DD-PBE0 on HSE06 geometries predicts that the Ti_Hf–Ca_Hf pair in monoclinic HfO2 (P21/c) (charge -1, spin 1/2, about C1 symmetry, nucleus: Hf with 7 O at 1.98 to 2.30 Å, 2.18 Å from the atom with the most spin) (remark: this charge is never the stable one) has a net spin within the atom's Voronoi cell of -0.013 electrons.
PBEsol on HSE06 geometries gives the Zn_Ga–Li_Ga pair in β-Ga2O3 (charge 0, spin 1/2, on the Ga site with 4 O at a mean 1.84 Å and the Ga site with 4 O at a mean 1.84 Å, about C1 symmetry, nucleus: Ga with 6 O at 1.96 to 2.09 Å, 3.28 Å from the atom with the most spin) a net spin within the atom's Voronoi cell of -0.001 electrons.
PBEsol on HSE06 geometries predicts that the O_N–Hf_Si pair in β-N4Si3 (charge 0, spin 1/2, on the N site with 3 Si at a mean 1.73 Å, about Cs symmetry, nucleus: Si with 4 N at 1.73 to 1.74 Å, 4.64 Å from the atom with the most spin) (remark: this charge is never the stable one) has a net spin within the atom's Voronoi cell of 0.014 electrons.
PBEsol on HSE06 geometries predicts that Zr on Si's site next to interstitial Li in alpha-quartz SiO2 (P3221) (charge 0, spin 1/2, about C2 symmetry, nucleus: Zr with 4 O at 1.95 to 2.08 Å, part of the defect and with the most spin) has a net spin within the atom's Voronoi cell of 0.590 electrons.
HSE predicts that S on P's site next to a vacancy of In in zinc-blende InP (F-43m) (charge 0, spin 1, about Cs symmetry, nucleus: In with 4 P at 2.54 to 2.56 Å, 2.55 Å from the atom with the most spin, mean of 2 alike) (remark: the ground state is unsure) has a net spin within the atom's Voronoi cell of 0.003 electrons, a s-projected spin magnetization within the atom's PAW sphere of -0.005 electrons, a p contribution to the site's PAW-sphere spin magnetisation of -0.005 electrons and an integrated d spin density inside the atomic PAW sphere of 0.009 electrons.
HSE gives the Ni_Ti defect in anatase O2Ti (charge +1, spin 1/2, about Cs symmetry, nucleus: Ti with 6 O at 1.87 to 2.39 Å, 2.39 Å from the atom with the most spin) (remark: a lower, rearranged state exists) a net spin within the atom's Voronoi cell of -0.007 electrons, a p contribution to the site's PAW-sphere spin magnetisation of -0.001 electrons and an integrated d spin density inside the atomic PAW sphere of -0.005 electrons.
r²SCAN on HSE06 geometries predicts that W on C's site in C (Fd-3m) (charge 0, spin 1, about Td symmetry, nucleus: C with 3 C at 1.50 Å and 1 W at 1.87 Å, 1.87 Å from the atom with the most spin, mean of 4 alike) has a net spin within the atom's Voronoi cell of 0.045 electrons.
r²SCAN on HSE06 geometries gives the N_As–Ga_As pair in zinc-blende AsGa (F-43m) (charge 0, spin 1, about Cs symmetry, nucleus: Ga with 3 As at 2.46 to 2.47 Å and 1 Ga at 2.48 Å, 2.48 Å from the atom with the most spin) (remark: the ground state is unsure) a net spin within the atom's Voronoi cell of 0.074 electrons.
DD-PBE0 on HSE06 geometries gives N on O's site next to N on O's site in hexagonal La2O3 (P-3m1) (charge +2, spin 1, on the O site with 6 La at a mean 2.73 Å and the O site with 4 La at a mean 2.39 Å, about Cs symmetry, nucleus: La with 6 O at 2.31 to 2.75 Å and 1 N at 2.70 Å, 2.7 Å from the atom with the most spin) a net spin within the atom's Voronoi cell of 0.029 electrons.
PBEsol on HSE06 geometries predicts that the W_Hf–La_Zr pair in HfO4Zr (Pc) (polar orthorhombic phase, Hf and Zr in alternate (001) planes, charge 0, spin 1/2, about C1 symmetry, nucleus: La with 8 O at 2.29 to 2.89 Å, part of the defect, 3.74 Å from the atom with the most spin) has a net spin within the atom's Voronoi cell of 0.001 electrons.
r²SCAN on HSE06 geometries gives the Na_i–Pt_Si pair in c-Si (charge 0, spin 1/2, about C1 symmetry, nucleus: Si with 1 Pt at 2.33 Å and 3 Si at 2.33 to 2.38 Å, 2.33 Å from the atom with the most spin) (remark: the ground state is unsure) a net spin within the atom's Voronoi cell of 0.142 electrons.
HSE gives the Sc_Si–B_C pair in 4H-CSi (P63mc) (4H polytype, charge -1, spin 1/2, on the hexagonal site of C and the quasi-cubic site of Si, about Cs symmetry, nucleus: Si with 3 C at 1.88 to 1.89 Å and 1 B at 1.90 Å, 1.9 Å from the atom with the most spin, mean of 2 alike) a net spin within the atom's Voronoi cell of 0.010 electrons, a s-projected spin magnetization within the atom's PAW sphere of -0.003 electrons, a p contribution to the site's PAW-sphere spin magnetisation of -0.006 electrons and an integrated d spin density inside the atomic PAW sphere of 0.010 electrons.
PBEsol on HSE06 geometries predicts that the V_O–La_Zr pair in zircon-type O4SiZr (charge +2, spin 1/2, about C1 symmetry, nucleus: La with 7 O at 2.28 to 2.44 Å, part of the defect, 4.85 Å from the atom with the most spin) (remark: the defect's images may have set the spin's place) has a net spin within the atom's Voronoi cell of 0.007 electrons.
r²SCAN on HSE06 geometries predicts that the Li_Ga defect in zinc-blende GaP (F-43m) (charge -1, spin 1/2, about C3v symmetry, nucleus: P with 3 Ga at 2.31 to 2.33 Å and 1 Li at 2.33 Å, 3.94 Å from the atom with the most spin, mean of 3 alike) has a net spin within the atom's Voronoi cell of 0.036 electrons.
r²SCAN on HSE06 geometries predicts that Cr on Ge's site in diamond-cubic Ge (Fd-3m) (at the measured lattice, charge -1, spin 3/2, about C3v symmetry, nucleus: Ge with 4 Ge at 2.45 to 2.46 Å, 3.97 Å from the atom with the most spin, mean of 6 alike) (remark: may be spin-contaminated; sensitive to the k-mesh) has a net spin within the atom's Voronoi cell of -0.011 electrons.
r²SCAN on HSE06 geometries predicts that the Hf_Zr–F_O pair in monoclinic O2Zr (P21/c) (charge 0, spin 1/2, on the O site with 3 Zr at a mean 2.09 Å, about C1 symmetry, nucleus: Zr with 7 O at 2.07 to 2.26 Å, 3.39 Å from the atom with the most spin) has a net spin within the atom's Voronoi cell of 0.040 electrons.